First-principles data

orthorhombic palladium phosphide sulfide (PdPS) (Pbcn), sheet, 2L by HISS => theoretical VBM–CBM gap 2.64 eV [experimental value: bulk PdPS (Pbcn): band gap 1.4 eV (single crystal, 300 to 450 K, thermal gap, twice the activation energy, resistivity vs temperature)]
Mg2Pd2In3 (C2/m), (100) surface, 4.6 Å film by hybrid DFT (HSE06) => theoretical VBM–CBM gap 0.00 eV
tetragonal La₂SbTe₃ (P4/nmm), (100) facet, 8.8 Å thick film by sX-LDA => theoretical VBM–CBM gap 0.37 eV
rhombohedral PtFeO₂ (R-3m) by TM => theoretical VBM–CBM gap 0.00 eV
trigonal Al₄PAsSb₂ (P3m1), (11-20) facet, 10.3 Å thick film by HISS => theoretical VBM–CBM gap 1.86 eV
rhombohedral Ba₃As (R-3m), (11-20) facet, 4.6 Å thick film by DFT-PBEsol => theoretical VBM–CBM gap 0.00 eV
monoclinic ZrMoSe₄ (Cm) by HSE03 => theoretical VBM–CBM gap 0.33 eV
orthorhombic YZn₂Al₂ (Fmmm) by hybrid DFT (HSE06) => theoretical VBM–CBM gap 0.00 eV